Q: What does DFT-r2SCAN give for LiCo(PO4)(OH) (space group P-1)?
A: The volume per atom is 8.8 Å^3/atom.

Task: estimate the r2SCAN+DMFT at 600 K with a fixed double counting, paramagnetic result for Cr2Ti4Ge5 (space group Ibam).
Answer: DMFT-calculated electronic gap of the paramagnet 0.0 eV, DMFT mass enhancement 1.33, DMFT electronic specific heat coefficient per formula unit 25.1 mJ/(mol K²), largest DMFT instantaneous local moment m_inst along the spin quantisation axis 2.04 μB and maximum single-axis long-lived local moment of the paramagnetic phase from DMFT 0.51 μB

Q: What does DFT-HSE06 give for Cd3O2S (space group Cc)?
A: The magnetic moment per atom is 0.00 μB per atom.

Task: estimate the DFT-r2SCAN result for MoAg2Te4O12 (space group C2/c).
Answer: ΔHf -1.16 eV atom⁻¹

Task: estimate the DFT-HSE06 result for Suzuki-type MgLi6Br8 (space group Fm-3m).
Answer: calculated band gap Eg 6.01 eV

Task: estimate the r2SCAN+DMFT at 600 K with a fixed double counting result for ZnNbTi2 (space group P4/mmm) (double counting: fixed, bands: r2scan, kelvin: 600).
Answer: minimum of the magnetic-ion character at the VBM and at the CBM (DMFT, 0 if gapless or if the gap is set by a wide band) 0.00 %

Task: estimate the DFT-r2SCAN result for Os3Co (space group P-6m2).
Answer: ΔHf 0.12 eV atom⁻¹

Task: estimate the r2SCAN+rVV10 result for ZnLiNaTe2 (space group P2/m).
Answer: volume per atom 25.8 Å^3/atom

Q: What does DFT-r2SCAN give for wurtzite magnesium selenide (space group P63mc)?
A: The volume per atom is 26.3 Å^3/atom.

Task: estimate the DFT-r2SCAN result for Er6MnTe2 (space group P-62m) (remark: 4f moments left out).
Answer: maximum on-site magnetic moment 3.38 μB, μ_0M_s 0.05 T, absolute value of the spin polarization at EF 23 % and energy by which FM order is favored over the best competing order 42 meV per magnetic atom

Q: What does DFT-r2SCAN give for Nb6PdPt (space group Pm-3)?
A: The rigidity modulus is 85 GPa and the Young's modulus is 223 GPa.

Task: estimate the DFT-r2SCAN result for Al3GaMn (space group Imma).
Answer: maximum on-site magnetic moment 2.29 μB, μ_0M_s 0.00 T, absolute value of the spin polarization at EF 0.00 % and energy by which FM order is favored over the best competing order -52 meV per magnetic atom

Task: estimate the DFT-r2SCAN result for the (10-11) face of Fe7Mn2 (space group P-3m1).
Answer: surface energy per unit area 2.23 J/m²

Q: What does DFT-r2SCAN give for Ag2CaTe2 (space group P-3m1)?
A: The ρ_calc is 6.15 g/cc, the formation energy with respect to competing phases is 16 meV atom⁻¹ and the atomization energy per atom is 3.29 eV atom⁻¹.

Q: What does r2SCAN+rVV10 give for the (40-1) face of Sn2Th3N2 (space group C2/m)?
A: The work function φ is 3.78 eV.

Task: estimate the DFT-r2SCAN result for Ir2Fe3 (space group C2/m).
Answer: volume per atom 13.0 Å^3/atom